TbNiAl4 (Cmcm) | r2SCAN meta-GGA | volume: 17.1 Å³/atom
Pm2SnI2 (R-3m) | vdW-DF3-opt2 | volume: 36.1 Å³/atom